Q: What does rVV10 give for rhombohedral TiMoS4 (R3m) (uniaxial strain ε = -2.4% along [1-100])?
A: The N(E) within ~0.2 eV of EF is 0.288 states/eV per atom, the total energy per atom referenced to zero strain is 5.207 meV/atom and the uniaxial normal stress (compression negative) is -3.755 GPa.

Q: What does r2SCAN meta-GGA give for tetragonal AgBiF4 (P4/mmm)?
A: The ΔHf is -2.13 eV per atom.

Q: What does Stillinger-Weber (force field) give for Hg3Se2Te (Imm2)?
A: The volume is 29.9 Å³/atom.

Q: What does rVV10 give for trigonal W2Mo2Se5Te3 (P3m1)?
A: The volume is 23.2 Å³/atom.

Q: What does r2SCAN meta-GGA give for monoclinic Sr2Al2O5 (C2/m)?
A: The volume is 12.7 Å³/atom.

Q: What does DFT-LDA give for tetragonal In2CdF4 (I4/mmm) (+3.6% equibiaxial strain in (001))?
A: The volume is 16.3 Å³/atom.

Q: What does vdW-DF3-opt2 give for tetragonal CdIn2SnAs4 (I-42m)?
A: The volume is 28.5 Å³/atom.

Task: estimate the TM result for tetragonal Fr2ZnF5 (P4/mmm).
Answer: volume 21.9 Å³/atom